Au(O2)Cl in C2/c, monoclinic / r2SCAN+rVV10 / ΔHf: -0.07 eV per atom
CdSb2O4 in C2/m / r2SCAN+rVV10 / ΔHf: -1.42 eV per atom